| compound | space group | functional | E_f [eV atom⁻¹] | observed |
|---|---|---|---|---|
| ScZr4Os5 | P4/m, tetragonal | r2SCAN | -0.62 | - |
| TaNbZn4Ga2 | P4/mmm, tetragonal | r2SCAN | -0.25 | - |
| Li5Cu(PO4)2 | Pm | r²SCAN+U | -2.45 | - |
| RuPS | P2_1/c, monoclinic | r²SCAN+rVV10 | -0.79 | - |
| LiMo2O3(OH) | Cm | r²SCAN+U | -1.79 | - |
| BaSr2SbN | P63/mmc | r2SCAN | -1.11 | - |
| La4LuBiV6O24 | F222, orthorhombic | r2SCAN | -3.07 | - |
| SrCa3Al2Ge2O12 | R3m, rhombohedral | r²SCAN+rVV10 | -2.74 | - |
| OsGaAl | Fdd2 | r2SCAN | -0.43 | - |
| BiCuOSe | P4/nmm, tetragonal | r2SCAN | -0.72 | - |
| Ba8AgP5 | I-4, tetragonal | r²SCAN+rVV10 | -1.16 | - |
| Co2P | P-6, hexagonal | r2SCAN | -0.40 | Co2P (anti-PbCl2 type, Pnma): formation enthalpy = -179.9 kJ/mol (from red phosphorus) |
| Ca3NiH | Cmcm, orthorhombic | r2SCAN | -0.15 | - |
| TlLaSn3Se5 | R3m, rhombohedral | r2SCAN | -0.90 | - |
| Ti2OBr6 | Pa-3, cubic | HSE06 | -1.67 | - |
| CrRu(BO3)2 | R-3, rhombohedral | r²SCAN+U | -2.19 | - |